crystal, case, functional, remark, ΔE_vac (P+ surface minus P− surface) [eV]
polar o-phase (Pca21) ZrO₂ (111) film with 5 layers of metal ions and vacuum on both sides, "polar axis: c, adsorbate: O as peroxide, atoms added per face per cell: 4, cell area: 46 Å²", LDA on r2SCAN+rVV10 geometries, not checked against measurements, -0.98